Simulation summary

When the aqueous cleavage of the Hf-N bond of Hf(NH2)3-NHHf(NH2)3 (a cluster model of a nitrogen-rich nitride of Hf) by H2O2 (keeping its O-O bond) (3 extra explicit H2O, [etchant] = 1 M, incoming ligand coordinates to the metal first) is calculated with ωB97M-V/C-PCM//B3LYP-D4 (remark: this method missed its lab check; includes the metal's uptake of water; the metal may hold too few waters; forms with a further bridge, which can be much lower, were left out), the Gibbs energy ΔG of transition state 2 (transfer of hydrogen) relative to the infinitely separated reactants at 25 °C is -403.2 kJ/mol.

When the aqueous oxidation of the Si-H bond of SiH2(NH2)-H (a cluster model of hydrogen-rich nitride or polysilazane) by H2O2 (3 further explicit waters, etchant at 1 mol/L, multistep oxidation) is calculated with ωB97M-V/SMD//B3LYP-D4 (remark: this method missed its lab check; probably too high, as this functional overestimates saddles with a long O-O bond), the ΔG‡ of TS2 measured from the separated reactants at 25 °C (H–O formation with Si–H and O–O scission) is 77.1 kJ/mol.

We ran PBE0-D3(BJ)/SMD//B3LYP-D4 on the aqueous cleavage of the Si-O bond of SiF3-OSi(OH)3 (a cluster model of SiO2) by acid hydrolysis with H3O⁺ (4 further explicit waters, etchant at 1 mol/L, associative path) (remark: this method missed its lab check; in ωB97M-V/SMD it lies below a neighboring minimum, so is no barrier from that side; probably too high, as the hydronium must stay beside the bond) and found that its Gibbs energy ΔG of transition state 2 (transfer of hydrogen) relative to the infinitely separated reactants at 25 °C is 30.5 kJ/mol.

When the aqueous cleavage of the Mo-O bond of MoO2(OH)-OMoO2OH (a cluster model of MoO3) by F⁻ (no further explicit waters, etchant at 1 mol/L, a path on which the metal first binds the new group) is calculated with LC-ωPBE-D3(BJ)/SMD//B3LYP-D4 (remark: this method missed its lab check; the vibrations don't confirm a saddle; includes the metal's uptake of water; the metal may hold too few waters; with so few waters the separated reactants lie too high, so the etchant seems too reactive; forms with a further bridge, which can be much lower, were left out), the Gibbs free energy of TS2 (Mo–O bond cleavage) relative to the separated reactants at 25 °C is -73.2 kJ/mol.

We ran LC-ωPBE-D3(BJ)/SMD//B3LYP-D4 on Al-N scission by HOAc (aqueous, AlN modeled as the cluster Al(OH)₂(H₂O)-NHAl(OH)₂(H₂O)) (3 extra explicit H2O, [etchant] = 1 M, incoming ligand coordinates to the metal first) (remark: this method missed its lab check; no saddle was found, so a constrained structure stands in for it; includes the metal's uptake of water; the metal may hold too few waters; forms with a further bridge, which can be much lower, were left out) and found that its Gibbs free energy of TS2 (Al–N bond cleavage) relative to the separated reactants at 25 °C is 27.5 kJ/mol.

When the H₃PO₄-assisted Si(NH₂)₃-NH₂ + H2O reaction (aqueous Si–N cleavage, silicon nitride cluster model) (associative pathway, 3 additional explicit waters, etchant concentration 1 mol/L) is calculated with DLPNO-CCSD(T)/CBS//B3LYP-D4 plus ωB97M-V/SMD solvation (remark: this method missed its lab check; in ωB97M-V/SMD it lies below a neighboring minimum, so is no barrier from that side), the G_rel of the 2nd TS (2 H transfers, T = 25 °C, zero at isolated reactants) is -11.6 kJ/mol.

We ran ωB97M-V/SMD//B3LYP-D4 on the aqueous cleavage of the Si-O bond of Si-OH at a corner of the cage Si4O6, whose other corners bear H (a cluster model of SiO2) by water (helped by H3PO4) (associative pathway, 3 additional explicit waters, etchant concentration 1 mol/L) (remark: this method missed its lab check; in ωB97M-V/SMD it lies below a neighboring minimum, so is no barrier from that side; a structure keeps a stray imaginary mode) and found that its G_rel of the 2nd TS (2 H transfers, T = 25 °C, zero at isolated reactants) is 57.4 kJ/mol.

When the aqueous cleavage of the Si-C bond of Si(OH)3-CH3 (a cluster model of a low-k organosilicate) by acid hydrolysis with H3O⁺ (4 further explicit waters, etchant at 1 mol/L, dissociative path) is calculated with ωB97M-V/SMD//B3LYP-D4 (remark: this method missed its lab check; in ωB97M-V/SMD it lies below a neighboring minimum, so is no barrier from that side; probably too high, as the hydronium must stay beside the bond), the Gibbs energy ΔG of transition state 2 (transfer of hydrogen) relative to the infinitely separated reactants at 25 °C is 124.4 kJ/mol.

When the aqueous oxidation of the Al-Sb bond of Al(OH)2(H2O)-SbH2 (a cluster model of AlSb) by H2O2 (3 further explicit waters, etchant at 1 mol/L, multistep oxidation) is calculated with LC-ωPBE-D3(BJ)/SMD//B3LYP-D4 (remark: this method missed its lab check; includes the metal's uptake of water; the metal may hold too few waters), the Gibbs energy ΔG of transition state 2 (transfer of hydrogen) relative to the infinitely separated reactants at 25 °C is 22.0 kJ/mol and the G_rel(TS3) referenced to separated reactants, Sb-O bond making, Al-Sb and O-O bond breaking plus H transfer, 25 °C is 54.1 kJ/mol.

We ran DLPNO-CCSD(T)/CBS//B3LYP-D4 plus ωB97M-V/SMD solvation on the aqueous oxidation of the Si-Si bond of SiF3-SiH2SiH3 (a cluster model of silicon) by H2O2 (3 further explicit waters, etchant at 1 mol/L, multistep oxidation) (remark: this method missed its lab check; in ωB97M-V/SMD it lies below a neighboring minimum, so is no barrier from that side) and found that its Gibbs energy ΔG of transition state 2 (transfer of hydrogen) relative to the infinitely separated reactants at 25 °C is 41.3 kJ/mol.